Formula; Symmetry; Theory; Remark; Result
PrCoGe2; Cmcm; r²SCAN; metallic, and in good metals electrons carry most of the heat; "bulk over shear modulus 1.82; longitudinal sound speed 4.68 km/s; transverse sound speed 2.63 km/s; mean sound speed 2.93 km/s; Debye temperature 328 K; minimum lattice thermal conductivity 0.78 W/(m K)"
Y2Pt4Al3; Cmce; r²SCAN; -; "interband ε2 (3 eV) 11; interband ε2 (5 eV) 8.3"